Calculated properties

When a Zn-on-Ga substitution in β-gallia (C2/m) (Ga site with O coordination number 4 and average bond distance 1.84 Å, supercell moment 2 μB for charge +1, 1 μB for charge 0, metastable atomic arrangement for charge 0) is calculated with DD-r2SCAN, the (0/+1) donor level above the valence band is 1.43 eV and the (0/+1) donor level below the conduction band is 4.11 eV.